initially unpassivated In₀.₅Ga₀.₅As(110) with chlorine adsorbed to an areal density of 1.4 atoms/nm², reaction HCl(g) → Cl(surface) + 1/2 H2(g), simulation cell with a 1.46 nm² cross-section parallel to the surface | HSE06//r2SCAN+rVV10 (remark: r2SCAN+rVV10 missed its lab check on metals; a rebuilt layer, which a real surface needn't reach; the alloy is an ordered stand-in) | coverage-averaged reaction energy, 0 → this coverage -0.56 eV
W(110) + 10.6 S/nm² (adsorbed on the bare surface), reaction H2S(g) → S(surface) + H2(g), simulation cell with a 0.85 nm² cross-section parallel to the surface | RPBE//r2SCAN+rVV10 (remark: r2SCAN+rVV10 missed its lab check) | coverage-averaged reaction energy, 0 → this coverage -1.83 eV
initially clean ZrN(100) with 7.2 nm⁻² N exchanged for O, reaction N(surface) + 1/2 O2(g) → O(surface) + 1/2 N2(g), simulation cell with a 0.84 nm² cross-section parallel to the surface | r2SCAN+rVV10 (remark: not checked against measurements) | coverage-averaged reaction energy, 0 → this coverage -1.63 eV
initially bare Nb(110), after adsorbing 13.0 N per nm², reaction N(g) → N(surface), 0.92 nm² cell | RPBE//r2SCAN+rVV10 (remark: r2SCAN+rVV10 missed its lab check; a rebuilt layer, which a real surface needn't reach) | coverage-averaged reaction energy, 0 → this coverage -7.12 eV
AlN(101̄0) with one OH on each top Al and one H on each top N, after 6.5 OH per nm² are replaced by Br, reaction OH(surface) + 1/2 Br2(g) → Br(surface) + 1/2 O2(g) + 1/2 H2(g), simulation cell with a 0.93 nm² cross-section parallel to the surface | r2SCAN+rVV10 (remark: not checked against measurements; the starting surface has a lower form) | coverage-averaged reaction energy, 0 → this coverage 2.11 eV
originally bare cubic-phase TaN(100) in which 5.2 N per nm² were replaced by 3 Cl apiece, reaction N(surface) + 3/2 Cl2(g) → 3 Cl(surface) + 1/2 N2(g), simulation cell with a 0.77 nm² cross-section parallel to the surface | r2SCAN+rVV10 (remark: not checked against measurements; a rebuilt layer, which a real surface needn't reach; r2SCAN+rVV10's magnetism here may be an artefact; the slab may be too thin; the starting surface has a lower form) | coverage-averaged reaction energy, 0 → this coverage -5.23 eV
Ge(110):H (1 ML H on the top Ge atoms) after adsorption of 17.7 O per nm², reaction O(g) → O(surface), simulation cell with a 1.36 nm² cross-section parallel to the surface | RPBE//r2SCAN+rVV10 (remark: r2SCAN+rVV10 missed its lab check on metals; a rebuilt layer, which a real surface needn't reach) | coverage-averaged reaction energy, 0 → this coverage -5.10 eV
initially unpassivated RuAl(110) with nitrogen adsorbed to an areal density of 8.0 atoms/nm², reaction NH3(g) → N(surface) + 3/2 H2(g), simulation cell with a 1.00 nm² cross-section parallel to the surface | rev-vdW-DF2//r2SCAN+rVV10 (remark: r2SCAN+rVV10 missed its lab check; a rebuilt layer, which a real surface needn't reach; r2SCAN+rVV10's magnetism here may be an artefact) | coverage-averaged reaction energy, 0 → this coverage 0.38 eV
initially bare Au(100), after adsorbing 17.8 S per nm², reaction H2S(g) → S(surface) + H2(g), 1.34 nm² cell | r2SCAN+rVV10 (remark: this method missed its lab check; a rebuilt layer, which a real surface needn't reach) | coverage-averaged reaction energy, 0 → this coverage -0.05 eV
initially unpassivated GaAs(110) with hydrogen adsorbed to an areal density of 4.4 atoms/nm², reaction 1/2 H2(g) → H(surface), simulation cell with a 1.35 nm² cross-section parallel to the surface | HSE06//r2SCAN+rVV10 (remark: r2SCAN+rVV10 missed its lab check on metals) | coverage-averaged reaction energy, 0 → this coverage -0.13 eV | mean differential reaction energy over the coverage step from 3.0 per nm² to this coverage -0.21 eV
initially bare Al(100), after adsorbing 12.6 N per nm², reaction NH3(g) → N(surface) + 3/2 H2(g), 1.27 nm² cell | r2SCAN+rVV10 (remark: this method missed its lab check; a rebuilt layer, which a real surface needn't reach) | coverage-averaged reaction energy, 0 → this coverage -1.31 eV
rearranged clean β-Si₃N₄(0001) + 18.7 H(ads) per nm², reaction 1/2 H2(g) → H(surface), simulation cell with a 1.50 nm² cross-section parallel to the surface | RPBE//r2SCAN+rVV10 (remark: not checked against measurements; a rebuilt layer, which a real surface needn't reach; its edge-sharing tetrahedra may be unusually reactive) | coverage-averaged reaction energy, 0 → this coverage -0.58 eV | mean differential reaction energy over the coverage step from 12.0 per nm² to this coverage 0.26 eV